DFT results

Crystal	System	Method	Remark	Result
the aqueous cleavage of the Zn-O bond of Zn(OH)(H2O)2-OSn(OH)3 (a cluster model of an oxide of In, Ga, Zn or Sn, such as IGZO or ITO) by HF2⁻	3 further explicit waters, etchant at 1 mol/L, an alternative to the lowest path found, a path on which the metal first binds the new group	r²SCAN-D4/SMD//B3LYP-D4	this method missed its lab check; the metal has fewer neighbors than in many solids, so may react far more easily than its film; the metal may hold too few waters; ωB97M-V's barriers on metals are below measured ones; forms with a further bridge, which can be much lower, were left out	Δ‡G at 25 °C (greatest increase from the reactants or any preceding local minimum) 39.1 kJ/mol
the aqueous cleavage of the Si-As bond of SiH2(OH)-AsH2 (a cluster model of arsenic-doped silicon) by acid hydrolysis with H3O⁺	3 further explicit waters, etchant at 1 mol/L, associative path	ωB97M-V/C-PCM//B3LYP-D4	this method missed its lab check; probably too high, as the hydronium must stay beside the bond	Δ‡G at 25 °C (greatest increase from the reactants or any preceding local minimum) 94.6 kJ/mol; log10(k_Eyring/s⁻¹) per bond at 25 °C with 1 mol/L etchant -3.8